Calculated properties

Within LAK on r2SCAN+rVV10 geometries, Os-substituted 2H-WS2 (P63/mmc, 4.17% of W replaced, N_Os = 7.7×10²⁰ cm⁻³) (bulk, supercell with neutral dopants, fixed undoped r2SCAN+rVV10 lattice, Wyckoff site symmetry mm2, spin-orbit coupling omitted) (remark: not checked against measurements; the valence band edge is ill-defined) is found to have a calculated mean energy of the in-gap impurity band above the valence band maximum of 0.31 eV, a calculated onset of the in-gap impurity band (VBM set to zero) of 0.19 eV, a calculated top of the impurity band in the band gap, measured from the valence band maximum of 0.38 eV, an in-gap impurity band (IB) occupancy of 100 %, a projection of the in-gap impurity band onto the Os atom of 24 % and a fraction of the in-gap impurity band localized on the nearest neighbors of Os of 12 %.

Within r2SCAN on r2SCAN+rVV10 geometries, 2H-WS2 (P63/mmc) with Si on 2.08% of the S sites (7.7×10²⁰ cm⁻³) (bulk layered crystal, periodic array of neutral dopants, at the undoped r2SCAN+rVV10 lattice, no spin-orbit coupling) (remark: not checked against measurements; the valence band edge is ill-defined) is found to have a calculated mean energy of the in-gap impurity band above the valence band maximum of 0.14 eV, a calculated onset of the in-gap impurity band (VBM set to zero) of 0.05 eV, a calculated top of the impurity band in the band gap, measured from the valence band maximum of 0.34 eV, an in-gap impurity band (IB) occupancy of 0.0 %, a projection of the in-gap impurity band onto the Si atom of 22 % and a fraction of the in-gap impurity band localized on the nearest neighbors of Si of 22 %.

Cd-substituted Si3Ge (P-4m2, 2.08% of Si atoms replaced, dopant density 7.5×10²⁰ cm⁻³) (ordered alloy, periodic neutral dopants, 2Si+2Ge neighbor site, undoped r2SCAN lattice parameters, site sym. mm2, w/o SOC) was studied in TASK on r2SCAN geometries (remark: not checked against measurements; another form is close in energy, and other methods may prefer it; its carriers are neither clearly free nor bound; the valence band edge is ill-defined), where its calculated mean energy of the in-gap impurity band above the valence band maximum equals 0.14 eV, its calculated onset of the in-gap impurity band (VBM set to zero) equals -0.08 eV, its calculated top of the impurity band in the band gap, measured from the valence band maximum equals 0.38 eV, its in-gap impurity band (IB) occupancy equals 22 %, its projection of the in-gap impurity band onto the Cd atom equals 13 % and its fraction of the in-gap impurity band localized on the nearest neighbors of Cd equals 29 %.

Sb-doped InGaZnO4 (R3m, 11.1% of Zn sites substituted, 1.4×10²¹ cm⁻³) (layered Ga/Zn ordering, periodically repeated neutral impurities of Cs symmetry, r2SCAN lattice of the pure host crystal, spin-orbit coupling not included) was studied in DFT (r2SCAN) (remark: not checked against measurements; another form is close in energy, and other methods may prefer it), where its calculated mean energy of the in-gap impurity band above the valence band maximum equals 1.35 eV, its calculated onset of the in-gap impurity band (VBM set to zero) equals 0.94 eV, its calculated top of the impurity band in the band gap, measured from the valence band maximum equals 1.44 eV, its in-gap impurity band (IB) occupancy equals 100 %, its projection of the in-gap impurity band onto the Sb atom equals 29 % and its fraction of the in-gap impurity band localized on the nearest neighbors of Sb equals 48 %.

Within DFT (r2SCAN), Se-doped 4H-SiC (P6₃mc, 3.0×10²¹ cm⁻³, 6.25% of Si sites substituted) (ordered array of neutral impurities on quasi-cubic (k) sites, 4 nearest-neighbor C, pure host's r2SCAN lattice, local symmetry C1h, spin-orbit coupling neglected) (remark: not checked against measurements; another form is close in energy, and other methods may prefer it) is found to have a calculated mean energy of the in-gap impurity band above the valence band maximum of 1.60 eV, a calculated onset of the in-gap impurity band (VBM set to zero) of 0.42 eV, a calculated top of the impurity band in the band gap, measured from the valence band maximum of 2.21 eV, an in-gap impurity band (IB) occupancy of 100 %, a projection of the in-gap impurity band onto the Se atom of 28 % and a fraction of the in-gap impurity band localized on the nearest neighbors of Se of 44 %.

ZnO (P63mc) with As on 6.25% of the Zn sites (2.6×10²¹ cm⁻³) (periodic array of neutral dopants, at the undoped r2SCAN lattice, site symmetry m, no spin-orbit coupling) was studied in HSE06 on r2SCAN geometries (remark: not checked against measurements), where its calculated mean energy of the in-gap impurity band above the valence band maximum equals 0.06 eV, its calculated onset of the in-gap impurity band (VBM set to zero) equals -0.01 eV, its calculated top of the impurity band in the band gap, measured from the valence band maximum equals 0.11 eV, its in-gap impurity band (IB) occupancy equals 100 %, its projection of the in-gap impurity band onto the As atom equals 16 % and its fraction of the in-gap impurity band localized on the nearest neighbors of As equals 53 %.